Simulation summary

1. CrN (No. 139), +1% uniaxial strain along [001]: r2SCAN+rVV10 magnetic moment per atom 0.0 μ_B/atom
2. Zn3S2Se (No. 156): SevenNet-0 (machine-learned potential) lowest zone-center optical phonon frequency (negative if imaginary) 59.92 cm⁻¹
3. GeSi3 (P2/m), +1.6% biaxial strain in the (001) plane: r²SCAN energy difference ΔE with respect to the unstrained lattice 6.819 meV/atom, average in-plane normal stress (+ tensile, − compressive) 3.291 GPa
4. InBP2 (No. 160): PBEsol+D3(BJ) DOS near EF (about ±0.2 eV) 0.147 states/eV per atom